{"formula": "ordered InSb0.75P0.25", "sg": "Pmm2", "xc": "r2SCAN+rVV10", "total magnetic moment per atom [μ_B/atom]": 0.0}
{"formula": "MgZn2F6", "sg": "P42/mnm", "xc": "DFT (PBEsol)", "total magnetic moment per atom [μ_B/atom]": 0.0}
{"formula": "AgPt2IrSe6", "sg": "P-31m", "xc": "r2SCAN+rVV10", "total magnetic moment per atom [μ_B/atom]": 0.0}
{"formula": "Zn2Mo3O8", "sg": "P63mc", "xc": "r2SCAN+rVV10", "total magnetic moment per atom [μ_B/atom]": 0.0}